Calculated properties

Within DFT (r2SCAN), triclinic BaSr3N4Cl2 (#1) is found to have a density of states within about 0.4 eV of the Fermi level of 0.388 states/eV per atom, a highest zone-centre vibration of the computed cell of 1270 cm⁻¹ and an energy of mixing from Sr2N2Cl and Ba2N2Cl in the C2/c structure of 8.203 meV/atom.
Within DFT-LDA, hexagonal Ba3SrGa4Si4 (#187) is found to have a density of states within about 0.4 eV of the Fermi level of 0.443 states/eV per atom.
hexagonal aluminium diboride (#191) was studied in DFT (r2SCAN), where its density of states within about 0.4 eV of the Fermi level equals 0.117 states/eV per atom, its Drude plasma energy (mean over directions) equals 9.159 eV, its Drude plasma energy (in the basal plane) equals 8.426 eV, its Drude plasma energy (along c) equals 10.47 eV, its resistivity times mean free path, ρλ (mean over directions) equals 9.227 10⁻¹⁶ Ω m² and its resistivity times mean free path, ρλ (in the basal plane) equals 11.20 10⁻¹⁶ Ω m².
Within HISS, ZrTiN2 (P-6) is found to have a density of states within about 0.4 eV of the Fermi level of 0.433 states/eV per atom.
Within optB88-vdW, orthorhombic Hf6TeSe3 (#38) is found to have a density of states within about 0.4 eV of the Fermi level of 0.426 states/eV per atom.
Within HSE12s, trigonal AlCd (#164) (4/4 SL) (remark: doubtful: differences from other cells or methods may come from unequal k-meshes, smearings or other settings) is found to have a density of states within about 0.4 eV of the Fermi level of 0.341 states/eV per atom.
Within DFT (PBEsol), tetragonal SnSiGe2 (#115) is found to have a density of states within about 0.4 eV of the Fermi level of 0.059 states/eV per atom, a highest zone-centre vibration of the computed cell of 366.9 cm⁻¹ and an energy of mixing from SiGe and SnGe in the F-43m structure of 43.21 meV/atom.
Within SOGGA, MoSi2-type Ti2Zn (#139) is found to have a density of states within about 0.4 eV of the Fermi level of 0.913 states/eV per atom.
Ir3S8 (R-3) was studied in mBEEF, where its density of states within about 0.4 eV of the Fermi level equals 0.208 states/eV per atom.
Within rev-vdW-DF2, tetragonal Zr6Zn4InSn (#139) is found to have a density of states within about 0.4 eV of the Fermi level of 0.756 states/eV per atom.
Ti3Rh3Ni2B (P-62m) was studied in DFT (r2SCAN), where its density of states within about 0.4 eV of the Fermi level equals 0.431 states/eV per atom and its highest zone-centre vibration of the computed cell equals 547.4 cm⁻¹.
Within TPSS, orthorhombic BaIrGe3 (#42) is found to have a density of states within about 0.4 eV of the Fermi level of 0.399 states/eV per atom.
Within DFT-LDA, Mn2AuC (C2/m) is found to have a density of states within about 0.4 eV of the Fermi level of 0.684 states/eV per atom, a spin polarisation near the Fermi level of -18.21 % and a largest spin moment on one atom of 2.446 μB.
monoclinic Ba3Sc2ZrSO8 (#12) was studied in hybrid DFT (HSE06), where its density of states within about 0.4 eV of the Fermi level equals 0.203 states/eV per atom.
orthorhombic Ta6NiPt3 (#38) was studied in DFT (PBEsol) (remark: doubtful: it relaxed to a cell whose proportions differ from the given one's by over 8%), where its density of states within about 0.4 eV of the Fermi level equals 0.783 states/eV per atom, its shear modulus (Hill average) equals 73.32 GPa, its Young's modulus (Hill average) equals 199.3 GPa, its highest zone-centre vibration of the computed cell equals 184.1 cm⁻¹, its energy of mixing from Ta3Ni2 and Ta3Pt2 in the I4/mmm structure equals 0.108 meV/atom and its Poisson's ratio (Hill average) equals 0.359.
Within SCAN, cubic NiPd3In4 (#229) is found to have a density of states within about 0.4 eV of the Fermi level of 0.368 states/eV per atom.
Within r2SCAN+SOC, orthorhombic LaPdHgGa2 (#22) is found to have a density of states within about 0.4 eV of the Fermi level of 0.560 states/eV per atom.
NbSSe (P3m1) was studied in r2SCAN+rVV10, where its density of states within about 0.4 eV of the Fermi level equals 0.694 states/eV per atom.
D019 Ti3In was studied in MS-PBEl, where its density of states within about 0.4 eV of the Fermi level equals 1.187 states/eV per atom.
Within DFT (PBEsol), orthorhombic Sc8In2AlGa (#44) is found to have a density of states within about 0.4 eV of the Fermi level of 1.149 states/eV per atom, a shear modulus (Hill average) of 43.25 GPa, a Young's modulus (Hill average) of 108.6 GPa, a highest zone-centre vibration of the computed cell of 278.5 cm⁻¹, an energy of mixing from Sc4InAl and Sc4InGa in the P-6m2 structure of -1.954 meV/atom and a Poisson's ratio (Hill average) of 0.256.
Nb5Rh (P2/m) was studied in DFT (PBEsol), where its density of states within about 0.4 eV of the Fermi level equals 0.837 states/eV per atom.
Within hybrid DFT (HSE06), monoclinic LaAuInGa2 (#5) is found to have a density of states within about 0.4 eV of the Fermi level of 0.245 states/eV per atom.
Within hybrid DFT (HSE06), orthorhombic CeCoGe3 (#42) is found to have a density of states within about 0.4 eV of the Fermi level of 0.559 states/eV per atom.
orthorhombic niobium(II) sulfide (#63) was studied in hybrid DFT (HSE06), where its density of states within about 0.4 eV of the Fermi level equals 0.511 states/eV per atom.
monoclinic titanium monosilicide (#11) was studied in HSE12s, where its density of states within about 0.4 eV of the Fermi level equals 0.334 states/eV per atom.
orthorhombic BaCu2Si2N (#69) was studied in DFT (PBEsol), where its density of states within about 0.4 eV of the Fermi level equals 0.315 states/eV per atom and its highest zone-centre vibration of the computed cell equals 947.0 cm⁻¹.
PtNiCu2 (Pmm2) was studied in AM05, where its density of states within about 0.4 eV of the Fermi level equals 1.137 states/eV per atom, its spin polarisation near the Fermi level equals -16.18 % and its largest spin moment on one atom equals 0.242 μB.
orthorhombic ZrRhSi (#62) was studied in DFT (PBEsol), where its density of states within about 0.4 eV of the Fermi level equals 0.643 states/eV per atom, its shear modulus (Hill average) equals 103.5 GPa, its Young's modulus (Hill average) equals 263.8 GPa, its Poisson's ratio (Hill average) equals 0.275, its longitudinal speed of sound in a polycrystal equals 6.524 km/s and its transverse speed of sound in a polycrystal equals 3.635 km/s.
orthorhombic TaWPd6 (#65) was studied in vdW-DF3-opt1, where its density of states within about 0.4 eV of the Fermi level equals 0.516 states/eV per atom and its energy of mixing from TaPd3 and WPd3 in the I4/mmm structure equals -5.390 meV/atom.
Within DFT-LDA, Y4AlGaSi4 (C2/m) is found to have a density of states within about 0.4 eV of the Fermi level of 0.481 states/eV per atom and an energy of mixing from Y2AlSi2 and Y2GaSi2 in the Immm structure of 1.497 meV/atom.
Within DFT (r2SCAN), hexagonal ScNi6P4 (#187) is found to have a density of states within about 0.4 eV of the Fermi level of 0.495 states/eV per atom.
HfTiV4Mn6 (I4/mmm) was studied in DFT (PBEsol), where its density of states within about 0.4 eV of the Fermi level equals 0.639 states/eV per atom, its spin polarisation near the Fermi level equals -14.02 %, its shear modulus (Hill average) equals 102.2 GPa, its Young's modulus (Hill average) equals 266.5 GPa, its highest zone-centre vibration of the computed cell equals 361.4 cm⁻¹ and its largest spin moment on one atom equals 0.389 μB.